Relaxed structures from a DFT study of the reaction RuOF4* + Si* → RuOF3* + SiF* on Ru(0001) precovered with 11.8 Si per nm²

They can include metastable forms and reference structures, such as a clean host or a free molecule. Learned potentials proposed many of the starting structures, and made any amorphous part.

A slab (Ru64Si12), relaxed in rev-vdW-DF2 with the first 32 atoms held:
76
Lattice="10.8425 0 0 -5.4212 9.3898 0 0 0 25" pbc="T T F"
Ru 0 1.565 6
Ru 2.711 1.565 6
Ru 5.421 1.565 6
Ru 8.132 1.565 6
Ru -1.355 3.912 6
Ru 1.355 3.912 6
Ru 4.066 3.912 6
Ru 6.777 3.912 6
Ru -2.711 6.26 6
Ru 0 6.26 6
Ru 2.711 6.26 6
Ru 5.421 6.26 6
Ru -4.066 8.607 6
Ru -1.355 8.607 6
Ru 1.355 8.607 6
Ru 4.066 8.607 6
Ru 1.355 0.783 8.138
Ru 4.066 0.783 8.138
Ru 6.777 0.783 8.138
Ru 9.487 0.783 8.138
Ru 0 3.13 8.138
Ru 2.711 3.13 8.138
Ru 5.421 3.13 8.138
Ru 8.132 3.13 8.138
Ru -1.355 5.477 8.138
Ru 1.355 5.477 8.138
Ru 4.066 5.477 8.138
Ru 6.777 5.477 8.138
Ru -2.711 7.825 8.138
Ru 0 7.825 8.138
Ru 2.711 7.825 8.138
Ru 5.421 7.825 8.138
Ru 0.018 1.572 10.223
Ru 8.12 1.574 10.202
Ru -1.35 3.894 10.243
Ru 1.363 3.914 10.197
Ru 6.774 3.904 10.207
Ru -2.71 6.26 10.221
Ru 0.016 6.26 10.241
Ru 4.08 8.592 10.217
Ru 2.726 1.562 10.28
Ru 5.418 1.552 10.273
Ru 4.068 3.93 10.264
Ru 2.739 6.248 10.274
Ru 5.383 6.264 10.257
Ru -4.072 8.604 10.265
Ru -1.345 8.609 10.273
Ru 1.362 8.599 10.27
Ru 9.479 0.85 12.274
Ru -1.385 5.459 12.318
Ru 6.79 5.459 12.302
Ru 1.326 0.78 12.394
Ru 6.809 0.795 12.38
Ru 0.009 3.124 12.358
Ru 5.444 3.133 12.361
Ru 8.144 3.142 12.402
Ru 2.668 3.15 12.367
Ru 1.323 5.439 12.36
Ru -2.716 7.807 12.374
Ru 2.744 7.844 12.429
Ru 4.064 0.771 12.532
Ru 0.011 7.809 12.49
Ru 5.411 7.84 12.505
Ru 4.058 5.467 12.96
Si 5.614 1.58 14.318
Si 2.468 1.655 14.311
Si -1.228 2.321 14.269
Si -2.723 4.752 14.291
Si -0.237 6.036 14.336
Si 4.087 9.053 14.324
Si 4.078 3.522 14.358
Si 5.921 6.229 14.389
Si 2.27 6.329 14.375
Si -1.389 8.471 14.4
Si -4.022 8.585 14.407
Si 1.53 8.717 14.415
